## CdNi2Cl6, isolated sheet, in the MnNi2Cl6 lattice
DFT-HSE06 results
largest single-site spin moment (m_max): 1.621 Bohr magnetons

## Ta2Nb2WC5 [R-3m]
DFT-PBEsol results
computed band-gap energy: 0.00 eV